Computed values

Q: What does HSE06 ΔSCF on r2SCAN geometries give for Ge substituting for Si next to a N vacancy defect (GeSi–VN) in β-trisilicon tetranitride (charge +3, on the N site with 3 Si at 1.73 Å, atom: Ge with 3 N at 1.75 to 1.76 Å, part of the defect) (remark: such values missed their lab check)?
A: The ΔE_B(Ge 2p) relative to Ge_Si (q = 0) is 2.41 eV.

Task: estimate the HSE06 result for Al on Zr's site next to W on Hf's site in HfZrO4 (space group Pc) (polar orthorhombic phase, Hf and Zr in alternate (001) planes, charge 0, spin 1/2, about C1 symmetry, nucleus: O with 1 W at 1.97 Å, 1 Hf at 2.19 Å and 1 Zr at 2.26 Å, 1.97 Å from the atom with the most spin).
Answer: ¹⁷O A_iso 0.95 MHz, A_dip(¹⁷O) (A∥ = A_iso + 2A_dip) -5.76 MHz, nuclear quadrupole coupling constant of ¹⁷O 3.03 MHz, asymmetry parameter η 0.72, net spin within the atom's Voronoi cell 0.041 electrons and integrated p spin density inside the atomic PAW sphere 0.011 electrons

Q: What does BEEF-vdW on rev-vdW-DF2 geometries give for an ordered monolayer of the thiol C4H10S (R-SH → RS* + ½ H2, R = butyl) on Pd(111) (clean surface) (remark: this kind of calculation missed its lab check; r2SCAN+rVV10's magnetism here may be an artefact)?
A: The packing density with the lowest energy per molecule among 3.81, 4.36 and 5.09 is 3.81 molecules/nm².

Q: What does r2SCAN with HSE06 band edges give for H substituting for As (HAs) in cubic Al8As7Sb (space group F-43m) (ordered alloy, 24g site, CN = 4 (Al), mean bond 2.47 Å)?
A: The ZPL of the conduction-band-to-defect transition (initial charge state +2) is 0.85 eV, the relaxation energy for electron capture in charge state +2 is 0.36 eV, the average phonon energy for electron capture in charge state +2 is 26 meV, the Huang–Rhys factor (lower bound) for electron capture in the +2 charge state is 13.8, the configuration-coordinate crossing-point barrier for electron capture by the +2 charge state is 0.17 eV and the luminescence band width at 300 K for capture of an electron by the defect with charge +2 is 0.33 eV.

Q: What does r²SCAN give for an In atom (bonded to 5 O; to 6 O without the defect; 2.12 Å from the defect) at an O vacancy (charge +2; the missing O was bonded to 4 In; nearest metals In at 2.1 Å, In at 2.2 Å, In at 2.2 Å, In at 2.2 Å and Ga at 3.4 Å) in amorphous In-Ga-O with In:Ga = 1:1 (remark: such values missed their lab check, which had only other elements; a learned potential made the glass)?
A: The ¹¹⁵In quadrupole coupling C_Q (eQV_zz/h) is -250 MHz and the electric field gradient asymmetry parameter is 0.89.

Q: What does DD-PBE0 give for O_i defect in amorphous In-Zn oxide, cation ratio In:Zn = 1:2 (averaged across sites) (remark: a learned potential made the glass; not checked against measurements; it may sooner change its charge at some sites; a lower hop is often missed)?
A: The lowest single-hop barrier (charge -2, the spare oxide ion moves on) is 0.81 eV.

Q: What does G0W0@ωB97X-D3(BJ)//ωB97X-D3(BJ) give for gaseous ZnEtI (name: ethyliodozinc) (remark: not checked against measurements)?
A: The ionization energy of occupied level 2, counted from the highest, degenerate levels grouped is 9.9 eV, the ionization energy of occupied level 3, counted from the highest, degenerate levels grouped is 11.8 eV, the ionization energy of occupied level 4, counted from the highest, degenerate levels grouped is 12.8 eV, the ionization energy of occupied level 5, counted from the highest, degenerate levels grouped is 13.1 eV, the ionization energy of occupied level 6, counted from the highest, degenerate levels grouped is 14.8 eV and the ionization energy of occupied level 7, counted from the highest, degenerate levels grouped is 15.3 eV.

Task: estimate the TASK result for monoclinic CoGe (space group C2/m) (remark: not checked against measurements).
Answer: ρλ product (constant mean free path), xx, along a 31.6 ×10⁻¹⁶ Ω m², ρλ product (constant mean free path), yy, along b 6.05 ×10⁻¹⁶ Ω m², product of resistivity and mean free path (ρλ)_zz at constant λ 18.6 ×10⁻¹⁶ Ω m², off-diagonal xz component of the product of resistivity and mean free path, constant-λ model 0.727 ×10⁻¹⁶ Ω m² and ρλ averaged over directions at constant λ 12.0 ×10⁻¹⁶ Ω m²